Calculated properties

compound  space group  case  method  result  expt.
WMoSe4  Pm  -  PBE+D3(BJ)  calculated density 8.138 g/cm^3; ⟨d_NN⟩ 2.542 Å; cell length a 5.917 Å; lattice parameter b 3.278 Å; c-axis lattice parameter 12.53 Å; conventional unit cell angle β 90.00 deg  -
MoAl  Cmme, no. 67  -  r2SCAN meta-GGA  calculated density 6.576 g/cm^3; ⟨d_NN⟩ 2.665 Å; cell length a 3.190 Å; lattice parameter b 4.436 Å; c-axis lattice parameter 8.774 Å; mean Mo-site bond distance (CN = 14) 2.889 Å  -
L12 PdCu3  Pm-3m  +1% biaxial strain in the (001) plane  GGA-PBEsol  calculated density 10.03 g/cm^3; ⟨d_NN⟩ 2.581 Å; min. Pd–1NN distance 2.581 Å; longest Pd bond length in the first coordination shell 2.611 Å; perpendicular strain ε_⊥ along the (001) normal -1.373 %  -
LiHNb₂O₆  R3, no. 146  -  GGA-PBE  calculated density 4.833 g/cm^3; ⟨d_NN⟩ 1.749 Å; cell length a 4.897 Å; c-axis lattice parameter 14.38 Å; mean H-site bond distance (CN = 6) 2.189 Å  -
Sc₄CdPb  P6̄m2, no. 187  -  GGA-PBEsol  calculated density 6.163 g/cm^3; ⟨d_NN⟩ 2.953 Å; cell length a 5.011 Å; c-axis lattice parameter 6.190 Å; mean Cd-site bond distance (CN = 11) 3.138 Å  -
willemite-II Si₃N₄  -  -  GGA-PBE  calculated density 3.411 g/cm^3; ⟨d_NN⟩ 1.756 Å; cell length a 6.488 Å; mean Si-site bond distance (CN = 4) 1.756 Å  Si3N4 (β, P63/m): density = 3170 kg/m³
Pb₃ZrNb₂O₉  P4mm, no. 99  -  GGA-PBEsol  calculated density 8.465 g/cm^3; ⟨d_NN⟩ 2.144 Å; cell length a 4.079 Å; c-axis lattice parameter 12.29 Å  -
Na₃As  Fm3̄m, no. 225  -0.5% uniaxial strain along [110]  GGA-PBEsol  calculated density 2.706 g/cm^3; ⟨d_NN⟩ 3.058 Å; min. As–1NN distance 3.057 Å; longest As bond length in the first coordination shell 3.065 Å; strain averaged over the two transverse directions 0.161 %  unstrained Na3As (hexagonal, P63/mmc): density = 2.328 g/cm³
SrPbHf₂O₆  Pmm2, no. 25  -  GGA-PBE  calculated density 8.525 g/cm^3; cell length a 4.157 Å; c-axis lattice parameter 4.204 Å  -
GeZrO₃  Pm3̄m, no. 221  -  GGA-PBEsol  calculated density 5.182 g/cm^3; ⟨d_NN⟩ 2.209 Å; cell length a 4.079 Å; mean Ge-site bond distance (CN = 12) 2.885 Å  -
Ag₂FBr  P4/mmm, no. 123  -  GGA-PBEsol  calculated density 6.889 g/cm^3; ⟨d_NN⟩ 2.575 Å; cell length a 3.838 Å; c-axis lattice parameter 5.150 Å; mean Ag-site bond distance (CN = 6) 2.667 Å  -
Pb2Si3C3Sn2  R3m  -  rev-vdW-DF2  calculated density 6.709 g/cm^3; ⟨d_NN⟩ 2.153 Å; cell length a 3.250 Å; c-axis lattice parameter 62.67 Å; average distance from the Pb site to its first coordination shell 3.082 Å  -
CaSn₂ZnO₄  P4mm, no. 99  -  PBE+D3(BJ)  calculated density 5.607 g/cm^3; ⟨d_NN⟩ 2.154 Å; cell length a 3.969 Å; c-axis lattice parameter 7.650 Å; mean Ca-site bond distance (CN = 4) 2.266 Å  -
Cu₂PbSiSe₄  I4̄, no. 82  -  GGA-PBE  calculated density 5.547 g/cm^3; ⟨d_NN⟩ 2.454 Å; cell length a 5.818 Å; c-axis lattice parameter 12.00 Å; mean Si-site bond distance (CN = 4) 2.342 Å  -
ScInO3  R32  -  GGA-PBEsol  calculated density 5.677 g/cm^3; ⟨d_NN⟩ 2.092 Å; cell length a 5.399 Å; c-axis lattice parameter 14.45 Å; mean In-site bond distance (CN = 6) 2.195 Å  -
ZrTi₂W₃N₆  P3m1, no. 156  -  r2SCAN meta-GGA  calculated density 11.05 g/cm^3; ⟨d_NN⟩ 2.169 Å; cell length a 2.896 Å; c-axis lattice parameter 17.02 Å; mean Zr-site bond distance (CN = 6) 2.315 Å  -
hexagonal close-packed K  -  -  GGA-PBEsol  calculated density 0.915 g/cm^3; ⟨d_NN⟩ 4.608 Å; cell length a 4.608 Å; c-axis lattice parameter 7.717 Å; d_min(K–any atom) 4.608 Å  K (Im-3m): density = 862 kg/m³ (293 K)
CuAu-ordered AlGaAs2  P-4m2  -  GGA-PBE  calculated density 4.335 g/cm^3; ⟨d_NN⟩ 2.482 Å; cell length a 4.059 Å; c-axis lattice parameter 5.732 Å; mean Al-site bond distance (CN = 4) 2.479 Å  -
CsCdAs3O6  R3  -  GGA-PBEsol  calculated density 4.296 g/cm^3; ⟨d_NN⟩ 1.907 Å; cell length a 9.737 Å; c-axis lattice parameter 7.995 Å; mean As-site bond distance (CN = 2) 1.765 Å  -
ordered Ba₀.₅Ca₀.₅HfO₃  Pmm2, no. 25  -  GGA-PBE  calculated density 7.269 g/cm^3; ⟨d_NN⟩ 2.175 Å; cell length a 4.149 Å; lattice parameter b 8.281 Å; c-axis lattice parameter 4.192 Å; mean Hf-site bond distance (CN = 5) 2.069 Å  -
BP  P6̄m2, no. 187  -  GGA-PBEsol  calculated density 3.403 g/cm^3; ⟨d_NN⟩ 2.171 Å; cell length a 2.994 Å; c-axis lattice parameter 2.626 Å; d_min(B–any atom) 2.171 Å  BP (cubic, F-43m): density = 2.97 g/cm³ (theoretical density)
Ge₃ZrPtS₇  I4mm, no. 107  -  GGA-PBEsol  calculated density 4.574 g/cm^3; ⟨d_NN⟩ 2.369 Å; cell length a 4.503 Å; c-axis lattice parameter 26.09 Å; average distance from the Ge site to its first coordination shell 2.841 Å  -
ordered AlSb₀.₆As₀.₄  I4̄m2, no. 119  -  GGA-PBEsol  calculated density 4.049 g/cm^3; ⟨d_NN⟩ 2.563 Å; cell length a 4.229 Å; c-axis lattice parameter 29.81 Å; mean Sb-site bond distance (CN = 4) 2.641 Å  -
L12 Pt₃Ni  Pm3̄m, no. 221  +0.5% biaxial strain in the (001) plane  GGA-PBE  calculated density 18.26 g/cm^3; ⟨d_NN⟩ 2.741 Å; min. Ni–1NN distance 2.741 Å; longest Ni bond length in the first coordination shell 2.756 Å; perpendicular strain ε_⊥ along the (001) normal -0.604 %  -
ordered Mg₀.₅Zn₀.₅Te  P3m1, no. 156  -  GGA-PBEsol  calculated density 4.673 g/cm^3; ⟨d_NN⟩ 2.672 Å; cell length a 4.401 Å; c-axis lattice parameter 7.305 Å; mean Te-site bond distance (CN = 4) 2.711 Å  -
Co  Fm3̄m, no. 225  -  DFT-LDA  calculated density 9.733 g/cm^3; ⟨d_NN⟩ 2.423 Å; cell length a 3.426 Å; mean Co-site bond distance (CN = 12) 2.423 Å  density = 8.8 g/cm³ (fcc, 298 K), a = 3.544 Å (fcc, high-temperature phase)
ordered PbZr₀.₅Ti₀.₅O₃  Amm2, no. 38  -  GGA-PBE  calculated density 7.446 g/cm^3; ⟨d_NN⟩ 2.033 Å  -
GeCO₄  F4̄3m, no. 216  -  GGA-PBE  calculated density 2.690 g/cm^3; ⟨d_NN⟩ 1.436 Å; cell length a 7.160 Å; mean C-site bond distance (CN = 4) 1.379 Å  -
BaSrHfZrO6  F-43m  +2% biaxial strain in the (001) plane  r2SCAN meta-GGA  calculated density 6.621 g/cm^3; ⟨d_NN⟩ 2.256 Å; min. Sr–1NN distance 2.956 Å; longest Sr bond length in the first coordination shell 2.999 Å; perpendicular strain ε_⊥ along the (001) normal -0.915 %  -
GaB₅N₄P₂  Amm2, no. 38  -  r²SCAN+D3(BJ)  calculated density 2.757 g/cm^3; ⟨d_NN⟩ 1.562 Å; cell length a 6.036 Å; lattice parameter b 2.787 Å; c-axis lattice parameter 17.31 Å; mean Ga-site bond distance (CN = 2) 1.776 Å  -
PtSSe  P1, no. 1  -  PBE+D3(BJ)  calculated density 9.078 g/cm^3; ⟨d_NN⟩ 2.435 Å; cell length a 6.035 Å; lattice parameter b 6.041 Å; c-axis lattice parameter 7.346 Å  -
Ir₆GeAs  R3̄m, no. 166  -  GGA-PBEsol  calculated density 18.31 g/cm^3; ⟨d_NN⟩ 2.514 Å; cell length a 4.321 Å; c-axis lattice parameter 21.89 Å; average distance from the Ir site to its first coordination shell 2.788 Å  -